Ba2In3GaAl4 (P-4m2, tetragonal) / DFT (r2SCAN) / N_5d(E_F) of Ba in states/(eV·Ba atom): 0.18 / N_5s(E_F) of In in states/(eV·In atom): 0.024 / N_5p(E_F) of In in states/(eV·In atom): 0.18 / N_4s(E_F) of Ga in states/(eV·Ga atom): 0.079 / N_4p(E_F) of Ga in states/(eV·Ga atom): 0.20 / N_3p(E_F) of Al in states/(eV·Al atom): 0.16
CaYPtCu (Amm2, orthorhombic) / DFT (r2SCAN) / N_3d(E_F) of Ca in states/(eV·Ca atom): 0.52 / N_4d(E_F) of Y in states/(eV·Y atom): 1.09 / N_5d(E_F) of Pt in states/(eV·Pt atom): 0.16 / N_3d(E_F) of Cu in states/(eV·Cu atom): 0.079